DFT results

Q: What does HISS give for neutral Ir_{Rh} in tetragonal Ir₃Rh (space group P4/mmm, No. 123) (32-atom simulation cell)?
A: The average DOS within approximately ±0.4 eV of the Fermi level is 0.680 states/eV per atom.

Task: estimate the PBEsol result for neutral Fe_{P} (site 1 of 4) in monoclinic Fe₃CoP₄ (space group Pm, No. 6) (32-atom simulation cell).
Answer: mean outward relaxation of the nearest neighbours around the defect 0.056 Å and maximum atomic displacement in the host lattice 0.174 Å